Computed values

HgMgSeTe in Cm
functional: optB86b-vdW
calculated band gap: 0.49 eV

Mg4ZnO5 in Immm
functional: DFT-HSE06
calculated band gap: 5.17 eV

CdGa4Sb4S in R3m
functional: DFT-HSE06
calculated band gap: 0.73 eV

LuMoO4F in P-1
functional: DFT-PBEsol
calculated band gap: 3.86 eV

CN3Nb4 in Pm
functional: DFT-PBEsol
calculated band gap: 0.00 eV

Hg3N4W in I-42m
functional: EV93
remark: doubtful: the gap is so narrow that the bands may be crossed or inverted
calculated band gap: 0.13 eV

LuMoO4Br in P-1, +0.8% uniaxial strain along [001]
functional: DFT-HSE06
calculated band gap: 3.20 eV

MgS2 in Pa-3
functional: M08-HX
calculated band gap: 6.07 eV

HfO10V2W in P4
functional: r2SCAN0
calculated band gap: 3.58 eV

IrRbSe2 in R3m, at the lattice parameters of KIrSe2
functional: DFT-r2SCAN
calculated band gap: 1.29 eV

BeHgS2 in I-42d
functional: DFT-HSE06
calculated band gap: 2.53 eV

BaCa2PSb in P4mm
functional: DFT-HSE06
calculated band gap: 2.22 eV

C4NbV3 in Pm-3m
functional: DFT-HSE06
calculated band gap: 0.00 eV

CdPb2Se6Sn3 in C2/m
functional: DFT-HSE06
calculated band gap: 0.73 eV

Ag2K2Se4Zr in C2/m
functional: AK13
calculated band gap: 0.61 eV

rock-salt NSc, ε_[111] = +1.5%, uniaxial
functional: DFT-HSE06
calculated band gap: 0.88 eV
measured: unstrained NSc (Fm-3m): band gap 0.9 eV

Ir3NbSi4 in R3
functional: DFT-HSE06
calculated band gap: 0.00 eV

Ga2N4ScY in P4/mmm, at the lattice parameters of YScIn2N4
functional: DFT-HSE06
calculated band gap: 0.00 eV

B4 MgSe
functional: RS-DDH
calculated band gap: 4.23 eV
measured: MgSe (zinc blende, F-43m): band gap 4.05 eV (300 K)

S4SeSn in P2/m, at p = 4 GPa
functional: DFT-HSE06
calculated band gap: 1.43 eV

scheelite-type BaMoO4, -1.5% equibiaxial strain in (001)
functional: TPSSh
calculated band gap: 5.15 eV
measured: unstrained BaMoO4 (scheelite, I41/a): optical gap 4.47 eV (powder, ball-milled 30 min at 850 rpm, crystallite size 27 nm, UV-Vis absorption)

BiClS2Sr in C2/m, at the lattice parameters of CaBiS2Cl
functional: DFT-HSE06
calculated band gap: 2.76 eV

AuBi2Ga in R3m, at p = 1.5 GPa
functional: DFT-r2SCAN
calculated band gap: 0.00 eV

CuRh2Al4 in Cmmm
functional: DFT-r2SCAN
calculated band gap: 0.00 eV